Crystal	Symmetry	System	experiment	Functional	Result
PdPtTe2	Pmmm	-	-	GGA-PBEsol	a-axis length 3.964 angstrom; unit cell dimension b 3.972 angstrom; ρ_calc 8.670 g cm⁻³; mean nearest-neighbor separation 2.606 angstrom; shortest Pd–neighbor distance in the first coordination shell 2.613 angstrom; longest Pd bond length in the first coordination shell 2.613 angstrom
trigonal Al2Cu	P-3m1, #164	(0001) in-plane biaxial strain of +2%	unstrained Al2Cu (C16, I4/mcm): density = 4.357 g/cm³	GGA-PBEsol	a-axis length 2.889 angstrom; c 6.131 angstrom; ρ_calc 4.404 g cm⁻³; mean nearest-neighbor separation 2.548 angstrom; shortest Al–neighbor distance in the first coordination shell 2.548 angstrom; longest Al bond length in the first coordination shell 2.889 angstrom
monoclinic Ge2SSe	P2_1/m, #11	[010] axis strained uniaxially by -1.5%	-	rev-vdW-DF2	a-axis length 4.420 angstrom; unit cell dimension b 3.731 angstrom; c 10.75 angstrom; ρ_calc 4.802 g cm⁻³; mean nearest-neighbor separation 2.492 angstrom; shortest Se–neighbor distance in the first coordination shell 2.572 angstrom
Ba2Sn3	Immm	-	-	GGA-PBEsol	a-axis length 5.033 angstrom; unit cell dimension b 6.537 angstrom; c 10.50 angstrom; ρ_calc 6.062 g cm⁻³; mean nearest-neighbor separation 3.251 angstrom; shortest Ba–neighbor distance in the first coordination shell 3.576 angstrom